Calculated properties

(100)-oriented intermetallic Ca$_{2}$Pd$_{2}$Ag surface (Immm, no. 71), 8.9 Å film by HSE06 hybrid DFT -> workfunction 3.13 eV
hafnium cobalt silicide (HfCoSi) (Pnma, no. 62), (010)-oriented surface, 5.7 Å film by DFT (PBEsol) -> workfunction 4.42 eV
(100)-oriented intermetallic AuAl surface (P4/nmm, no. 129), 10.6 Å film by HSE06 hybrid DFT -> workfunction 4.51 eV
EuGa4 (I4/mmm), (100) surface, 6.5 Å film by DFT (PBEsol) -> workfunction 4.11 eV
(100)-oriented intermetallic RhAg$_{8}$ surface (I4/mmm, no. 139), 8.5 Å film by vdW-DF2 (remark: doubtful) -> workfunction 4.65 eV
yttrium cobalt ruthenium germanide (YCoRuGe$_{2}$) (I$\bar{4}$m2, no. 119), (100)-oriented surface, 10.1 Å film by DFT (PBEsol) -> workfunction 4.45 eV
(10$\bar{1}$0)-oriented intermetallic Cs$_{3}$Rb$_{2}$AuBi$_{2}$ surface (R$\bar{3}$m, no. 166), 9.1 Å film by optB88-vdW -> workfunction 2.10 eV
(11$\bar{2}$0)-oriented intermetallic TiTaW surface (P3m1, no. 156), 4.5 Å film by HSE06 hybrid DFT -> workfunction 4.64 eV